Relaxed structures from a DFT study of NH3 adsorbed on Mo(110) precovered with 2.3 acac per nm²

They can include metastable forms and reference structures, such as a clean host or a free molecule. Learned potentials proposed many of the starting structures, and made any amorphous part.

A slab (C20H31Mo100NO8), relaxed in rev-vdW-DF2 with the first 50 atoms held:
160
Lattice="13.6343 0 0 -4.5448 12.8545 0 0 0 25" pbc="T T F"
Mo 0 0 6
Mo 2.727 0 6
Mo 5.454 0 6
Mo 8.181 0 6
Mo 10.907 0 6
Mo -0.909 2.571 6
Mo 1.818 2.571 6
Mo 4.545 2.571 6
Mo 7.272 2.571 6
Mo 9.998 2.571 6
Mo -1.818 5.142 6
Mo 0.909 5.142 6
Mo 3.636 5.142 6
Mo 6.363 5.142 6
Mo 9.089 5.142 6
Mo -2.727 7.713 6
Mo 0 7.713 6
Mo 2.727 7.713 6
Mo 5.454 7.713 6
Mo 8.181 7.713 6
Mo -3.636 10.284 6
Mo -0.909 10.284 6
Mo 1.818 10.284 6
Mo 4.545 10.284 6
Mo 7.272 10.284 6
Mo 0.909 1.286 8.226
Mo 3.636 1.286 8.226
Mo 6.363 1.286 8.226
Mo 9.089 1.286 8.226
Mo 11.816 1.286 8.226
Mo 0 3.856 8.226
Mo 2.727 3.856 8.226
Mo 5.454 3.856 8.226
Mo 8.181 3.856 8.226
Mo 10.907 3.856 8.226
Mo -0.909 6.427 8.226
Mo 1.818 6.427 8.226
Mo 4.545 6.427 8.226
Mo 7.272 6.427 8.226
Mo 9.999 6.427 8.226
Mo -1.818 8.998 8.226
Mo 0.909 8.998 8.226
Mo 3.636 8.998 8.226
Mo 6.363 8.998 8.226
Mo 9.089 8.998 8.226
Mo -2.727 11.569 8.226
Mo 0 11.569 8.226
Mo 2.727 11.569 8.226
Mo 5.454 11.569 8.226
Mo 8.181 11.569 8.226
Mo 5.477 0.03 10.419
Mo 8.193 0.015 10.407
Mo 9.091 5.134 10.444
Mo -1.808 5.156 10.412
Mo 6.37 5.154 10.409
Mo -2.72 7.7 10.429
Mo -0.006 7.716 10.44
Mo 5.459 7.684 10.408
Mo -3.605 10.309 10.424
Mo -4.516 12.851 10.445
Mo 2.762 0.009 10.462
Mo 1.798 2.563 10.469
Mo 4.512 2.588 10.5
Mo 7.275 2.58 10.453
Mo 10.019 2.551 10.492
Mo 12.712 2.565 10.5
Mo 3.626 5.123 10.499
Mo 0.898 5.167 10.454
Mo 2.732 7.716 10.465
Mo 8.159 7.722 10.478
Mo -0.902 10.292 10.476
Mo 1.799 10.3 10.465
Mo 4.539 10.283 10.46
Mo 7.272 10.265 10.477
Mo 6.358 12.831 10.454
Mo 6.414 1.292 12.534
Mo 0.883 1.165 12.616
Mo 9.087 1.302 12.646
Mo 8.134 3.909 12.584
Mo 1.75 6.385 12.626
Mo 10.035 6.377 12.556
Mo 3.644 8.948 12.557
Mo -1.823 8.989 12.595
Mo 0.884 8.976 12.646
Mo 9.138 8.97 12.601
Mo 5.386 11.528 12.594
Mo -2.739 11.566 12.646
Mo 2.734 11.577 12.635
Mo 11.815 1.146 12.666
Mo 3.686 1.377 12.662
Mo -0.081 3.822 12.66
Mo 2.611 3.832 12.683
Mo 5.563 3.904 12.692
Mo 10.856 3.935 12.7
Mo 4.514 6.377 12.653
Mo 7.322 6.445 12.654
Mo -0.908 6.465 12.685
Mo 6.197 8.92 12.697
Mo 8.168 11.47 12.65
Mo 0.043 11.683 12.695
O 2.405 9.934 14.059
O 10.498 1.626 14.248
O -0.378 1.388 14.266
O 3.532 2.813 14.302
O 2.313 5.309 14.335
O 7.146 7.864 14.284
O -2.2 10.323 14.313
O 6.022 10.408 14.252
C 0.171 10.39 14.472
C 8.357 8.508 14.628
C 1.524 10.967 14.557
C -1.086 11.118 14.636
C -0.282 2.745 14.658
C 10.698 2.952 14.687
C 4.711 3.482 14.692
C 4.696 4.944 14.74
C 3.571 5.881 14.651
H 0.13 9.272 14.681
C 8.376 9.967 14.695
C 7.275 10.93 14.662
C 12.066 3.446 14.753
N -0.743 6.557 15
H 9.256 10.338 15.231
H 5.54 5.347 15.311
H 0.045 5.981 15.321
H 9.313 6.705 15.337
H -0.56 7.517 15.303
H 5.717 1.719 15.425
H -1.51 4.32 15.404
H 8.694 3.155 15.452
H -1.604 6.245 15.463
H 2.714 7.67 15.511
H 1.624 2.435 15.631
H -2.33 12.556 15.637
H 6.386 12.632 15.649
C 9.145 7.747 15.669
H 3.117 11.941 15.652
C 5.472 2.74 15.763
C 0.655 2.912 15.835
C 9.73 3.346 15.777
C 3.475 6.913 15.754
H 10.116 8.231 15.844
C 2.082 11.6 15.812
C 7.153 11.868 15.838
C -1.377 12.031 15.805
H 4.436 7.434 15.885
H -0.598 12.793 15.93
H 6.413 3.253 16.005
H 0.859 3.974 16.038
H 9.817 4.414 16.022
H 8.106 12.387 16.016
H 1.48 12.467 16.109
H 8.586 7.715 16.625
H 2.076 10.868 16.641
H 0.209 2.458 16.74
H 4.86 2.669 16.683
H 9.923 2.754 16.693
H 3.205 6.428 16.713
H 6.88 11.298 16.747
H -1.457 11.447 16.742

A slab (C20H31Mo100NO8), relaxed in rev-vdW-DF2 with the first 50 atoms held:
160
Lattice="13.6343 0 0 -4.5448 12.8545 0 0 0 25" pbc="T T F"
Mo 0 0 6
Mo 2.727 0 6
Mo 5.454 0 6
Mo 8.181 0 6
Mo 10.907 0 6
Mo -0.909 2.571 6
Mo 1.818 2.571 6
Mo 4.545 2.571 6
Mo 7.272 2.571 6
Mo 9.998 2.571 6
Mo -1.818 5.142 6
Mo 0.909 5.142 6
Mo 3.636 5.142 6
Mo 6.363 5.142 6
Mo 9.089 5.142 6
Mo -2.727 7.713 6
Mo 0 7.713 6
Mo 2.727 7.713 6
Mo 5.454 7.713 6
Mo 8.181 7.713 6
Mo -3.636 10.284 6
Mo -0.909 10.284 6
Mo 1.818 10.284 6
Mo 4.545 10.284 6
Mo 7.272 10.284 6
Mo 0.909 1.286 8.226
Mo 3.636 1.286 8.226
Mo 6.363 1.286 8.226
Mo 9.089 1.286 8.226
Mo 11.816 1.286 8.226
Mo 0 3.856 8.226
Mo 2.727 3.856 8.226
Mo 5.454 3.856 8.226
Mo 8.181 3.856 8.226
Mo 10.907 3.856 8.226
Mo -0.909 6.427 8.226
Mo 1.818 6.427 8.226
Mo 4.545 6.427 8.226
Mo 7.272 6.427 8.226
Mo 9.999 6.427 8.226
Mo -1.818 8.998 8.226
Mo 0.909 8.998 8.226
Mo 3.636 8.998 8.226
Mo 6.363 8.998 8.226
Mo 9.089 8.998 8.226
Mo -2.727 11.569 8.226
Mo 0 11.569 8.226
Mo 2.727 11.569 8.226
Mo 5.454 11.569 8.226
Mo 8.181 11.569 8.226
Mo 10.934 0.022 10.428
Mo 7.261 2.542 10.437
Mo 12.713 2.581 10.438
Mo -1.79 5.153 10.424
Mo 6.377 5.165 10.431
Mo -2.718 7.689 10.407
Mo 5.455 7.718 10.402
Mo 1.844 10.315 10.432
Mo -1.798 12.846 10.439
Mo 0.931 12.845 10.441
Mo -4.517 12.852 10.436
Mo 1.803 2.56 10.456
Mo 4.523 2.562 10.467
Mo 9.974 2.585 10.498
Mo 0.921 5.142 10.46
Mo 3.623 5.132 10.485
Mo 9.091 5.122 10.492
Mo -0.001 7.726 10.482
Mo 2.734 7.696 10.455
Mo 8.189 7.712 10.472
Mo -3.635 10.292 10.461
Mo -0.917 10.278 10.486
Mo 4.547 10.285 10.482
Mo 7.258 10.298 10.466
Mo 3.677 12.851 10.472
Mo 0.886 1.215 12.517
Mo 11.829 1.256 12.546
Mo 9.109 8.951 12.541
Mo 6.366 1.197 12.557
Mo 3.657 1.314 12.632
Mo 5.507 3.802 12.583
Mo -0.837 6.446 12.622
Mo 1.812 6.4 12.646
Mo 7.196 6.403 12.633
Mo 9.983 6.352 12.645
Mo 6.3 8.931 12.646
Mo 0.953 8.991 12.628
Mo 3.624 8.985 12.615
Mo 9.147 1.356 12.666
Mo 2.655 3.812 12.678
Mo 8.046 3.817 12.711
Mo -0.031 3.859 12.698
Mo 11.011 3.878 12.675
Mo 4.593 6.409 12.651
Mo -1.975 8.928 12.656
Mo -0.043 11.525 12.657
Mo 8.153 11.539 12.65
Mo -2.745 11.551 12.677
Mo 2.712 11.556 12.652
Mo 5.486 11.65 12.715
O 7.818 9.863 14.038
O 3.489 2.703 14.316
O 8.942 2.791 14.313
O 2.583 5.335 14.303
O 7.861 5.321 14.301
O -1.113 7.873 14.26
O -2.362 10.333 14.333
O 3.21 10.332 14.331
C 5.586 10.324 14.484
C 9.122 5.865 14.649
C 0.069 8.55 14.638
C 0.064 10.04 14.568
C -1.123 10.942 14.61
C 6.947 10.899 14.558
C 4.733 3.259 14.671
C 10.158 3.416 14.685
C 10.206 4.881 14.736
C 3.899 5.76 14.671
H 5.525 9.215 14.72
C 4.35 11.091 14.656
C 4.868 4.676 14.796
N 0.29 3.878 14.967
H 5.685 1.357 15.105
H 1.206 4.317 15.155
H 0.901 10.438 15.157
H 5.806 4.976 15.274
H 11.057 5.253 15.32
H 11.128 1.631 15.44
H 0.281 2.935 15.366
H -0.43 4.435 15.436
H 8.275 7.649 15.52
H 3.39 7.691 15.527
C 5.568 2.364 15.557
H -1.988 12.632 15.644
H 6.569 2.786 15.72
H 0.944 6.883 15.716
H 8.569 11.807 15.659
H 3.158 12.556 15.677
C 10.827 2.632 15.791
C 3.921 6.77 15.799
C 9.033 6.888 15.759
C 7.525 11.498 15.82
C -1.209 11.87 15.803
C 4.092 11.996 15.837
H 9.998 7.402 15.888
C 0.673 7.937 15.877
H 4.965 7.034 16.028
H -0.253 12.388 15.965
H 4.896 12.728 15.974
H 6.952 12.379 16.133
H 11.712 3.143 16.19
H 1.571 8.484 16.189
H 5.067 2.223 16.535
H 10.113 2.505 16.627
H 7.5 10.755 16.639
H 3.463 6.35 16.716
H 8.759 6.403 16.716
H -0.068 7.989 16.698
H -1.457 11.293 16.713
H 3.991 11.399 16.763

A slab (C20H31Mo100NO8), relaxed in rev-vdW-DF2 with the first 50 atoms held:
160
Lattice="13.6343 0 0 -4.5448 12.8545 0 0 0 25" pbc="T T F"
Mo 0 0 6
Mo 2.727 0 6
Mo 5.454 0 6
Mo 8.181 0 6
Mo 10.907 0 6
Mo -0.909 2.571 6
Mo 1.818 2.571 6
Mo 4.545 2.571 6
Mo 7.272 2.571 6
Mo 9.998 2.571 6
Mo -1.818 5.142 6
Mo 0.909 5.142 6
Mo 3.636 5.142 6
Mo 6.363 5.142 6
Mo 9.089 5.142 6
Mo -2.727 7.713 6
Mo 0 7.713 6
Mo 2.727 7.713 6
Mo 5.454 7.713 6
Mo 8.181 7.713 6
Mo -3.636 10.284 6
Mo -0.909 10.284 6
Mo 1.818 10.284 6
Mo 4.545 10.284 6
Mo 7.272 10.284 6
Mo 0.909 1.286 8.226
Mo 3.636 1.286 8.226
Mo 6.363 1.286 8.226
Mo 9.089 1.286 8.226
Mo 11.816 1.286 8.226
Mo 0 3.856 8.226
Mo 2.727 3.856 8.226
Mo 5.454 3.856 8.226
Mo 8.181 3.856 8.226
Mo 10.907 3.856 8.226
Mo -0.909 6.427 8.226
Mo 1.818 6.427 8.226
Mo 4.545 6.427 8.226
Mo 7.272 6.427 8.226
Mo 9.999 6.427 8.226
Mo -1.818 8.998 8.226
Mo 0.909 8.998 8.226
Mo 3.636 8.998 8.226
Mo 6.363 8.998 8.226
Mo 9.089 8.998 8.226
Mo -2.727 11.569 8.226
Mo 0 11.569 8.226
Mo 2.727 11.569 8.226
Mo 5.454 11.569 8.226
Mo 8.181 11.569 8.226
Mo 10.876 0.006 10.415
Mo 1.795 2.571 10.437
Mo 4.539 2.584 10.443
Mo 10.002 2.574 10.384
Mo 3.644 5.141 10.425
Mo 6.364 5.144 10.438
Mo 9.111 5.154 10.45
Mo -3.619 10.296 10.438
Mo 1.831 10.297 10.414
Mo 4.541 10.281 10.438
Mo 7.289 10.307 10.413
Mo 0.915 12.83 10.415
Mo 8.157 0.014 10.493
Mo 13.613 0.017 10.451
Mo -0.909 2.584 10.496
Mo 7.27 2.565 10.479
Mo -1.783 5.133 10.48
Mo 0.921 5.156 10.464
Mo -0.028 7.729 10.498
Mo 2.728 7.711 10.457
Mo 5.469 7.694 10.479
Mo 8.176 7.709 10.492
Mo 10.9 7.697 10.473
Mo -0.91 10.256 10.494
Mo -1.815 12.841 10.455
Mo 3.571 1.251 12.508
Mo 1.916 6.439 12.55
Mo 8.194 11.562 12.548
Mo 6.2 1.206 12.641
Mo 0.965 1.302 12.636
Mo 5.437 3.811 12.62
Mo 8.144 3.778 12.645
Mo 10.867 3.861 12.631
Mo 9.971 6.359 12.617
Mo 4.594 6.477 12.639
Mo 3.6 9.07 12.587
Mo -0.012 11.499 12.646
Mo -2.82 11.557 12.618
Mo 5.495 11.58 12.567
Mo 9.133 1.3 12.673
Mo 11.795 1.33 12.692
Mo 0.138 3.908 12.698
Mo 2.769 3.891 12.659
Mo -0.918 6.438 12.723
Mo 7.284 6.359 12.689
Mo -1.917 8.961 12.71
Mo 1.025 9.015 12.667
Mo 9.025 9.012 12.663
Mo 6.304 9.116 12.651
Mo 2.777 11.596 12.651
O 8.72 6.807 14.248
O 7.067 0.166 14.267
O 0.416 2.421 14.314
O 5.766 2.613 14.312
O -0.673 4.913 14.338
O 5.957 6.851 14.287
O -1.033 7.957 14.33
O -2.042 10.497 14.25
C 12.786 1.859 14.631
C 8.189 2.337 14.617
C 7 3.228 14.611
C 8.237 0.853 14.653
C 11.677 2.835 14.671
C 11.741 4.306 14.681
C 6.09 8.2 14.682
C 8.73 8.152 14.711
C 0.19 8.55 14.703
C -0.785 11.002 14.673
C 7.413 8.76 14.817
C 0.259 9.995 14.808
N 2.907 3.64 14.927
H 2.063 3.123 15.218
H 3.753 3.124 15.201
H 10.841 2.477 15.279
H 8.976 2.76 15.252
H 1.07 6.682 15.348
H 4.02 8.422 15.26
H 2.922 4.548 15.399
H 7.418 9.707 15.366
H 1.139 10.345 15.359
H -1.615 12.827 15.458
H 0.043 0.142 15.574
H 6.041 4.87 15.641
H 11.021 6.091 15.648
H 10.705 8.126 15.622
H 4.585 11.995 15.611
C 0.937 7.714 15.717
C 5.027 8.622 15.668
C 8.896 0.193 15.84
C 12.896 0.889 15.788
C 6.883 4.178 15.784
C 11.061 5.011 15.829
C -0.895 12.048 15.759
H 11.951 0.349 15.942
H 7.788 4.795 15.886
H 1.922 8.145 15.939
C 9.675 8.418 15.859
H 5.1 9.694 15.896
H 0.083 12.525 15.926
H 10.036 4.648 15.978
H 9.828 0.701 16.12
H 9.686 9.496 16.078
H 5.134 8.049 16.61
H 8.213 0.216 16.711
H -0.477 1.42 16.724
H 6.732 3.605 16.719
H 0.354 7.658 16.657
H -1.239 11.598 16.71
H 11.634 4.839 16.761
H 9.339 7.88 16.766

A slab (C20H31Mo100NO8), relaxed in rev-vdW-DF2 with the first 50 atoms held:
160
Lattice="13.6343 0 0 -4.5448 12.8545 0 0 0 25" pbc="T T F"
Mo 0 0 6
Mo 2.727 0 6
Mo 5.454 0 6
Mo 8.181 0 6
Mo 10.907 0 6
Mo -0.909 2.571 6
Mo 1.818 2.571 6
Mo 4.545 2.571 6
Mo 7.272 2.571 6
Mo 9.998 2.571 6
Mo -1.818 5.142 6
Mo 0.909 5.142 6
Mo 3.636 5.142 6
Mo 6.363 5.142 6
Mo 9.089 5.142 6
Mo -2.727 7.713 6
Mo 0 7.713 6
Mo 2.727 7.713 6
Mo 5.454 7.713 6
Mo 8.181 7.713 6
Mo -3.636 10.284 6
Mo -0.909 10.284 6
Mo 1.818 10.284 6
Mo 4.545 10.284 6
Mo 7.272 10.284 6
Mo 0.909 1.286 8.226
Mo 3.636 1.286 8.226
Mo 6.363 1.286 8.226
Mo 9.089 1.286 8.226
Mo 11.816 1.286 8.226
Mo 0 3.856 8.226
Mo 2.727 3.856 8.226
Mo 5.454 3.856 8.226
Mo 8.181 3.856 8.226
Mo 10.907 3.856 8.226
Mo -0.909 6.427 8.226
Mo 1.818 6.427 8.226
Mo 4.545 6.427 8.226
Mo 7.272 6.427 8.226
Mo 9.999 6.427 8.226
Mo -1.818 8.998 8.226
Mo 0.909 8.998 8.226
Mo 3.636 8.998 8.226
Mo 6.363 8.998 8.226
Mo 9.089 8.998 8.226
Mo -2.727 11.569 8.226
Mo 0 11.569 8.226
Mo 2.727 11.569 8.226
Mo 5.454 11.569 8.226
Mo 8.181 11.569 8.226
Mo 10.869 0.009 10.429
Mo 1.792 2.57 10.433
Mo 4.541 2.581 10.447
Mo 9.996 2.579 10.389
Mo 3.657 5.128 10.435
Mo 6.37 5.146 10.422
Mo -3.61 10.298 10.439
Mo 1.853 10.29 10.434
Mo 7.288 10.309 10.422
Mo 0.919 12.83 10.415
Mo 8.158 0.012 10.494
Mo 13.61 0.019 10.453
Mo 7.261 2.566 10.484
Mo 12.718 2.584 10.501
Mo -1.786 5.128 10.483
Mo 0.919 5.157 10.46
Mo 9.104 5.152 10.454
Mo -0.03 7.731 10.476
Mo 2.725 7.723 10.465
Mo 5.452 7.721 10.477
Mo 8.177 7.73 10.468
Mo 10.907 7.689 10.46
Mo -0.908 10.261 10.494
Mo 4.553 10.284 10.463
Mo -1.813 12.842 10.457
Mo 3.562 1.252 12.51
Mo 1.823 6.42 12.511
Mo 8.169 11.558 12.535
Mo 6.205 1.194 12.627
Mo 0.964 1.286 12.63
Mo 2.741 3.871 12.642
Mo 10.853 3.863 12.64
Mo 4.581 6.382 12.597
Mo 7.219 6.407 12.634
Mo 9.978 6.371 12.573
Mo 0.99 9.012 12.643
Mo 9.04 8.963 12.618
Mo -2.835 11.535 12.621
Mo -0.026 11.489 12.646
Mo 2.786 11.582 12.63
Mo 5.49 11.616 12.584
Mo 9.125 1.314 12.677
Mo 11.783 1.335 12.707
Mo 5.477 3.838 12.675
Mo 8.125 3.778 12.666
Mo 0.12 3.888 12.705
Mo -0.918 6.439 12.729
Mo -1.92 8.952 12.7
Mo 3.619 8.984 12.733
Mo 6.352 9.074 12.708
O 8.697 7.339 14.071
O 7.045 0.149 14.27
O 0.361 2.405 14.3
O 5.689 2.548 14.326
O -0.684 4.922 14.341
O 4.093 7.652 14.325
O -1.083 7.948 14.349
O -2.128 10.461 14.277
C 6.461 7.779 14.484
C 7.806 8.389 14.537
C 8.208 0.849 14.647
C 8.139 2.34 14.592
C 6.91 3.193 14.609
C 12.723 1.873 14.658
C 11.648 2.876 14.739
C 11.72 4.335 14.686
H 6.429 6.682 14.738
C 0.145 8.546 14.685
C 5.184 8.486 14.653
C -0.861 10.986 14.652
C 0.208 9.994 14.774
N 2.852 3.659 14.915
H 3.691 3.14 15.203
H 2.004 3.15 15.211
H 10.799 2.531 15.335
H 8.903 2.772 15.251
H 1.014 6.678 15.326
H 1.083 10.358 15.323
H 2.871 4.574 15.375
H 10.917 6.187 15.472
H -1.693 12.799 15.46
H -0.037 0.125 15.559
H 9.42 9.4 15.566
H 5.898 4.753 15.711
C 10.987 5.124 15.748
C 0.942 7.725 15.672
C 8.373 9.106 15.743
C -0.953 12.031 15.741
H 4.591 12.041 15.661
C 12.848 0.894 15.805
C 6.778 4.099 15.818
H 1.958 8.121 15.797
H 3.939 9.842 15.774
C 8.863 0.232 15.859
H 7.663 4.741 15.935
H 9.971 4.736 15.904
C 4.896 9.309 15.885
H 7.803 10.023 15.943
H 0.022 12.524 15.88
H 11.893 0.383 15.992
H 9.771 0.777 16.147
H 5.682 10.053 16.063
H 8.334 8.456 16.636
H 8.162 0.252 16.716
H -0.475 1.412 16.733
H 6.656 3.494 16.736
H 11.538 5.059 16.706
H 0.431 7.714 16.654
H -1.262 11.576 16.701
H 4.828 8.652 16.774
